{"compound": "ZnTe", "space_group": "P6422", "system": "at 8 GPa", "method": "LDA", "hole mass (harmonic mean over directions) [m_e]": 0.247, "measured": "ZnTe (zinc blende, F-43m) at ambient pressure: hole mass 0.6 m_e (single value)"}
{"compound": "BaSr2Ti3O9", "space_group": "P-3m1", "method": "mBJ", "hole mass (harmonic mean over directions) [m_e]": 1.352}
{"compound": "KAg3CdC6N6", "space_group": "P312", "system": "+1% biaxial strain in the (0001) plane", "method": "PBEsol", "hole mass (harmonic mean over directions) [m_e]": 0.846, "energy relative to the unstrained cell [meV/atom]": -0.002, "mean in-plane stress, positive in tension [GPa]": 0.109}
{"compound": "C7H3AtN4", "space_group": "P21", "system": "at 1.5 GPa", "method": "r²SCAN+D4", "hole mass (harmonic mean over directions) [m_e]": 1.059}
{"compound": "Cs2YbBrCl3", "space_group": "Cmcm", "method": "PBEsol", "remark": "doubtful", "hole mass (harmonic mean over directions) [m_e]": 1.641}
{"compound": "SeO2", "space_group": "Pmc21", "method": "GAM", "hole mass (harmonic mean over directions) [m_e]": 1.901, "median energy of the optical transitions [eV]": 6.934}
{"compound": "CsRb3Gd4O8", "space_group": "R-3m", "method": "PBEsol", "hole mass (harmonic mean over directions) [m_e]": 1.124, "shear modulus (Hill average) [GPa]": 45.28, "Young's modulus (Hill average) [GPa]": 114.9, "elastic constant C11 [GPa]": 178.2, "elastic constant C12 [GPa]": 53.87, "elastic constant C13 [GPa]": 36.24}
{"compound": "BiMoN3", "space_group": "Ama2", "system": "+1% uniaxial strain along [100]", "method": "SCAN", "hole mass (harmonic mean over directions) [m_e]": 0.457}
{"compound": "monoclinic Ga2S3", "space_group": "Cc", "method": "r2SCAN", "remark": "doubtful", "hole mass (harmonic mean over directions) [m_e]": 0.883}
{"compound": "C2H2N2S", "space_group": "Pnma", "method": "r²SCAN+rVV10", "hole mass (harmonic mean over directions) [m_e]": 3.934}
{"compound": "ZnIn2GeO6", "space_group": "R3", "method": "r2SCAN", "hole mass (harmonic mean over directions) [m_e]": 1.919}
{"compound": "C6N6O3", "space_group": "P21", "system": "at 4 GPa", "method": "r²SCAN+D4", "remark": "doubtful", "hole mass (harmonic mean over directions) [m_e]": 3.123}
{"compound": "SO2", "space_group": "Aea2", "system": "+1% uniaxial strain along [010]", "method": "rev-vdW-DF2", "hole mass (harmonic mean over directions) [m_e]": 1.989, "energy relative to the unstrained cell [meV/atom]": -0.027, "uniaxial stress, positive in tension [GPa]": 0.152}
{"compound": "Cd5Be2S6Se", "space_group": "R3m", "method": "r2SCAN", "hole mass (harmonic mean over directions) [m_e]": 0.489}
{"compound": "BeZn2SeTe2", "space_group": "Imm2", "method": "r2SCAN", "remark": "doubtful", "hole mass (harmonic mean over directions) [m_e]": 0.296}
{"compound": "Pb2ScNbO6", "space_group": "C2/m", "method": "r2SCAN", "hole mass (harmonic mean over directions) [m_e]": 0.717, "median energy of the optical transitions [eV]": 6.324}